DFT (r2SCAN) gives Fe₄Zn in Fmmm a modulus of rigidity of 62 GPa and a Young's modulus E of 164 GPa.

DFT (r2SCAN) predicts that Ba₁₅MgZr₁₂Ti₄O₄₈ (010) in Cm has a surface energy per unit area of 1.74 J/m2.

r²SCAN+rVV10 predicts that CaGeSe₂ in Pm has a density of 4.49 g cm⁻³, an energy relative to competing phases of 37 meV/atom and a crystal binding energy relative to isolated atoms of 4.17 eV/atom.

DFT (r2SCAN) predicts that Li₆Nb₂O₇ (001) in P-1 has a surface energy per unit area of 0.62 J/m2.

DFT (r2SCAN) predicts that CaYRh₄ in F-43m has a magnetization M of 0.00 Bohr magnetons per atom.

r²SCAN+U gives Mg₁₄CdFeSi₈O₃₂ in P-1 a calculated bandgap of 3.43 eV.

r²SCAN+rVV10 gives CdGeSbAs in Cc a density of 5.69 g cm⁻³, an energy relative to competing phases of 39 meV/atom and a crystal binding energy relative to isolated atoms of 2.86 eV/atom.

r²SCAN+rVV10 gives a neutral Se vacancy in Cs4HfSe4 in I-42m (Se-rich) a defect formation enthalpy ΔHf of 4.68 eV.